DFT-PBEsol predicts that the (100) surface plane of orthorhombic Cl2 H2 Mn1 O1 in No. 62 (slab thickness = 8.9 Å) (remark: doubtful: the result may have an error that comes from the set-up or the analysis) has a maximum spin magnetic moment on a single atom of 4.247 μB.

r2SCANh gives trigonal Cr1 H6 Mg1 Rb2 in No. 164 a maximum spin magnetic moment on a single atom of 2.018 μB.